First-principles data

Ta4Nb3Fe (P4/mmm)
functional: r2SCAN
5d-projected electron count per Ta site in the occupied bands: 4.0
tantalum 5d band centre (filled states only, Fermi level at zero): -1.88 eV
4d-projected electron count per Nb site in the occupied bands: 4.3
niobium 4d band centre (filled states only, Fermi level at zero): -1.78 eV
3d-projected electron count per Fe site in the occupied bands: 6.8
iron 3d band centre (filled states only, Fermi level at zero): -2.09 eV

Y2NbFeSi2 (P-4m2)
functional: r2SCAN
4d-projected electron count per Y site in the occupied bands: 2.1
yttrium 4d band centre (filled states only, Fermi level at zero): -1.89 eV
4d-projected electron count per Nb site in the occupied bands: 4.4
niobium 4d band centre (filled states only, Fermi level at zero): -2.17 eV
3d-projected electron count per Fe site in the occupied bands: 6.6
iron 3d band centre (filled states only, Fermi level at zero): -2.68 eV

C5H11N3S (P21/c)
functional: r2SCAN+rVV10
2p-projected electron count per C site in the occupied bands: 2.7
DOS-weighted average of E − E_VBM over occupied C 2p states: -5.69 eV
1s-projected electron count per H site in the occupied bands: 0.6
DOS-weighted average of E − E_VBM over occupied H 1s states: -5.96 eV
2p-projected electron count per N site in the occupied bands: 3.8
DOS-weighted average of E − E_VBM over occupied N 2p states: -5.11 eV

SrLaCu10 (Pmmm)
functional: r2SCAN
5d-projected electron count per La site in the occupied bands: 2.5
lanthanum 5d band centre (filled states only, Fermi level at zero): -2.83 eV
4f-projected electron count per La site in the occupied bands: 0.2
lanthanum 4f band centre (filled states only, Fermi level at zero): -2.55 eV
3d-projected electron count per Cu site in the occupied bands: 9.8
copper 3d band centre (filled states only, Fermi level at zero): -3.16 eV

Gd3Ga2 (I4/mcm)
functional: r2SCAN
5d-projected electron count per Gd site in the occupied bands: 2.0
gadolinium 5d band centre (filled states only, Fermi level at zero): -1.51 eV
4f-projected electron count per Gd site in the occupied bands: 7.0
gadolinium 4f band centre (filled states only, Fermi level at zero): -5.33 eV
4s-projected electron count per Ga site in the occupied bands: 1.2
gallium 4s band centre (filled states only, Fermi level at zero): -5.90 eV

WNiRhPt3 (Cmcm)
functional: r2SCAN
5d-projected electron count per W site in the occupied bands: 4.8
tungsten 5d band centre (filled states only, Fermi level at zero): -3.55 eV
3d-projected electron count per Ni site in the occupied bands: 8.7
nickel 3d band centre (filled states only, Fermi level at zero): -1.98 eV
4d-projected electron count per Rh site in the occupied bands: 8.2
rhodium 4d band centre (filled states only, Fermi level at zero): -3.08 eV

Nb3V5Ir4B8 (Pm)
functional: r2SCAN
4d-projected electron count per Nb site in the occupied bands: 4.2
niobium 4d band centre (filled states only, Fermi level at zero): -3.40 eV
3d-projected electron count per V site in the occupied bands: 3.9
vanadium 3d band centre (filled states only, Fermi level at zero): -2.49 eV
5d-projected electron count per Ir site in the occupied bands: 7.8
iridium 5d band centre (filled states only, Fermi level at zero): -4.08 eV

LaNi5Ga2 (Immm)
functional: r2SCAN
5d-projected electron count per La site in the occupied bands: 2.4
lanthanum 5d band centre (filled states only, Fermi level at zero): -2.61 eV
4f-projected electron count per La site in the occupied bands: 0.2
lanthanum 4f band centre (filled states only, Fermi level at zero): -1.76 eV
3d-projected electron count per Ni site in the occupied bands: 8.9
nickel 3d band centre (filled states only, Fermi level at zero): -1.81 eV